crystal, space group, system, method, remark, net spin within the atom's Voronoi cell [electrons]
4H-SiC, P63mc, "S on C's site next to a vacancy of Si, 4H polytype, charge +1, spin 3/2, on the hexagonal site of Si and the quasi-cubic site of C, about Cs symmetry, nucleus: Si with 4 C at 1.84 to 1.89 Å, 1.84 Å from the atom with the most spin", DD-PBE0 on HSE06 geometries, a state with opposed spins is lower; the ground state is unsure, 0.011